## CaZnSi2O6 clinopyroxene, calcium on the zinc site (Ca_Zn), in the growth that favours it most
r2SCAN with HSE06 band edges results
formation energy with Fermi level in mid gap: 0.64 eV

## Y5Tl3 (P63/mcm)
r²SCAN results
colour CIELAB (a*): 4

## monoclinic La6IrSe3S2 (C2/m), 193Ir Mössbauer resonance
r2SCAN+rVV10 results
quadrupole splitting (Ir): -3.77 mm/s
field gradient Vzz (Ir): -22.6 ×10²¹ V/m²
field gradient's asymmetry (Ir): 0.70

## triclinic RbSb2Se4 (P-1)
HSE06 with spin–orbit coupling results
undoped Seebeck coefficient with scattering by density of states (900 K): -20 μV/K

## monoclinic BaAg2SiTe2Se2 (C2)
r2SCAN+rVV10 results
rms displacement at 298 K (Si, a): 0.113 Å
rms displacement at 298 K (Si, b): 0.103 Å
rms displacement at 298 K (Si, c): 0.111 Å
rms displacement at 298 K (Te, a): 0.134 Å
rms displacement at 298 K (Te, b): 0.120 Å
rms displacement at 298 K (Te, c): 0.125 Å

## tetragonal BaCoZnGa2 (P4/mmm)
r²SCAN results
spin wave stiffness: 629 meV Å²
exchange stiffness: 2.2 pJ/m

## NiAs-type TiSe (P63/mmc)
r2SCAN with spin–orbit coupling results
magnetic anisotropy constant: 0.24 MJ/m³
magnetic anisotropy energy: 0.054 meV per magnetic atom

## monoclinic HfO2, niobium incorporated on the hafnium sublattice next to an oxygen self-interstitial (Nb_Hf–O_i)
r²SCAN results
transition level above valence band (+3/+2): -0.19 eV

## orthorhombic Zr6Co5Ir (Cmmm)
r2SCAN with spin–orbit coupling results
orbital moments (spins along b, Ir): 0.033 μB
orbital moments (spins along a, Ir): 0.033 μB

## Sc3Co8Ge (R3m)
r2SCAN with spin–orbit coupling results
magnetic anisotropy constant: 0.16 MJ/m³
magnetic anisotropy energy: 0.020 meV per magnetic atom
magnetic anisotropy field: 0.49 T
magnetic hardness parameter: 0.56
bound on the energy product: 126 kJ/m³

## amorphous As19Te81
r²SCAN results
static dielectric constant: 31.370

## KCuZrSe3 (Cmcm), Cu on Zr's site
DD-RSH-CAM results
remark: further charges may be stable
transition level above valence band (-2/-3): 1.13 eV
transition level below conduction band (-2/-3): 0.12 eV

## Sr3Pd3Au (C2/m), 197Au Mössbauer spectrum
r²SCAN results
quadrupole splitting (Au): 2.86 mm/s
field gradient Vzz (Au): 26.7 ×10²¹ V/m²
field gradient's asymmetry (Au): 0.21

## trigonal Rb3Li2HgF8 (P-3m1)
r²SCAN results
field gradient Vzz (Hg): -4.81 ×10²¹ V/m²
field gradient's asymmetry (Hg): 0.00

## monoclinic La6PdAu2 (P21/c)
r²SCAN results
field gradient Vzz (Pd): 4.54 ×10²¹ V/m²
field gradient's asymmetry (Pd): 0.99
quadrupole coupling size (Pd): 72.4 MHz
highest NQR line (Pd): 19.2 MHz
field gradient Vzz (Au): 20.2 ×10²¹ V/m²
field gradient's asymmetry (Au): 0.90

## SrSiO3 (P-1), interstitial Sr, in the growth that favours it most
r2SCAN with HSE06 band edges results
remark: further charges may be stable
formation energy with Fermi level at valence band top (charge +1): 0.06 eV